First-principles data

With DFT-r2SCAN, we obtain for Ni substituting for Cu in Hf2CuAs4 (P-4m2) (1 in 4) an electronic DOS in a window of about ±0.4 eV centered on the Fermi energy of 0.243 states/eV per atom.
Calculations on tetragonal Cs$_{2}$TeI$_{4}$ (I4/mmm, No. 139) with SevenNet-l3i5 (machine-learned potential) yield a mean atomic volume of 56 A^3/atom.